First-principles data

CsP₄N₇ in Pnma by r2SCAN meta-GGA → electron effective mass mn* (density of states) 1.8 m₀, NC (300 K) 6.2e+19 cm^-3, energy separation between the two lowest conduction bands 0.00 eV, valence-band hole effective mass 1.8 m₀, hole density-of-states effective mass 4.8 m₀, effective density of states at the valence band edge at 300 K 2.7e+20 cm^-3
Tl₃GdI₆ in C2 by r2SCAN+rVV10 → electron effective mass mn* (density of states) 27 m₀, NC (300 K) 3.5e+21 cm^-3, ΔE to next CB (same spin) 0.03 eV, energy separation to the opposite-spin conduction band minimum 0.78 eV, valence-band hole effective mass 0.68 m₀, hole density-of-states effective mass 0.47 m₀
Na₂AuP in Cmcm by r2SCAN meta-GGA → electron effective mass mn* (density of states) 0.30 m₀, NC (300 K) 4.1e+18 cm^-3, energy separation between the two lowest conduction bands 0.53 eV, valence-band hole effective mass 0.63 m₀, hole density-of-states effective mass 0.68 m₀, effective density of states at the valence band edge at 300 K 1.4e+19 cm^-3
CeMnAsO in P4/nmm by r2SCAN meta-GGA → electron effective mass mn* (density of states) 6.9 m₀, NC (300 K) 4.6e+20 cm^-3, ΔE to next CB (same spin) 0.00 eV, valence-band hole effective mass 9.9 m₀, hole density-of-states effective mass 9.0 m₀, effective density of states at the valence band edge at 300 K 6.7e+20 cm^-3